DFT results

orthorhombic Ga1 Mn1 Ni3 (Immm) by r²SCAN -> magnetic moment per atom 0.96 μ_B/atom